Calculated properties

With rigid-ion Morse (force field), we obtain for rhombohedral Mg2SnGeO6 in R3 (+1.6% uniaxial strain along [1-100], other dimensions held) an energy relative to the unstrained cell of 2.717 meV/atom and a uniaxial stress, positive in tension of 4.991 GPa.
Calculations on GeSi5N8 in I-4 (+1.6% biaxial strain in the (001) plane) with SevenNet-l3i5 (machine-learned potential) yield an energy relative to the unstrained cell of 5.589 meV/atom and a mean in-plane stress, positive in tension of 5.534 GPa.